At the r2SCAN level, C_i diffusion in nickel monosilicide [Pnma, orthorhombic] (C at the maximum of the energy profile for [100] diffusion, with 2 Ni and 4 Si as neighbors) shows a vibrational energy ħω of C in the fixed host (lower of two modes across the path) of 79 meV and a vibrational energy ħω of C in the fixed host (higher of two modes across the path) of 101 meV.